Computed values

Ca3SiO in I4/mmm, no spin; r²SCAN; density 2.63 g/cm^3; energy of cohesion 4.39 eV atom⁻¹
FeTe in Cmme; r2SCAN+U+rVV10; density 5.74 g/cm^3 [measured: FeTe (P4/nmm): density = 6.8 g/cm³]
Fe2TaSi in Fm-3m; PBE; density 10.63 g/cm^3; energy relative to competing phases 78 meV atom⁻¹; energy of cohesion 6.05 eV atom⁻¹; total density of states (TDOS) at EF 0.35 per eV per atom
Li4Ir3SnC in P3; r²SCAN; density 9.64 g/cm^3; energy of cohesion 4.47 eV atom⁻¹; total density of states (TDOS) at EF 0.34 per eV per atom
Pb2TiVO6 in I4mm; r²SCAN; density 7.52 g/cm^3; energy relative to competing phases 13 meV atom⁻¹; energy of cohesion 5.54 eV atom⁻¹
RbAuF2 in I4/mcm; r²SCAN; density 6.61 g/cm^3; energy relative to competing phases 116 meV atom⁻¹; energy of cohesion 3.30 eV atom⁻¹
K2Mn4GeSe3 in Amm2; r2SCAN+rVV10; density 4.24 g/cm^3; energy relative to competing phases 99 meV atom⁻¹; energy of cohesion 3.60 eV atom⁻¹
HgMo6S8 in P-1; r²SCAN; density 5.66 g/cm^3; energy relative to competing phases 100 meV atom⁻¹; energy of cohesion 4.54 eV atom⁻¹; total density of states (TDOS) at EF 0.21 per eV per atom
YTe in P6_3/mmc; PBE; density 6.11 g/cm^3; energy of cohesion 4.66 eV atom⁻¹; total density of states (TDOS) at EF 0.42 per eV per atom
MnVO3 in R3c; PBE; density 5.10 g/cm^3; energy of cohesion 5.68 eV atom⁻¹; total density of states (TDOS) at EF 0.41 per eV per atom
La3Te4 in C2/m; r²SCAN; density 5.59 g/cm^3; energy relative to competing phases 28 meV atom⁻¹; energy of cohesion 4.83 eV atom⁻¹; total density of states (TDOS) at EF 0.39 per eV per atom
Nd2ZnO4 in I-4m2; r²SCAN; density 7.07 g/cm^3
FePO4 in Cc; r2SCAN+U; density 2.48 g/cm^3; energy relative to competing phases 30 meV atom⁻¹ [measured: FePO4 (α, trigonal, P3121): density = 3.02 g/cm³]
NaTbO2 in R-3m; r²SCAN; density 6.37 g/cm^3; energy relative to competing phases 15 meV atom⁻¹
CaCrO3 in Pnma; r²SCAN; density 4.45 g/cm^3; energy relative to competing phases 31 meV atom⁻¹; energy of cohesion 5.50 eV atom⁻¹
LiYSe2 in P6_3mc; PBE; density 4.51 g/cm^3; energy of cohesion 4.46 eV atom⁻¹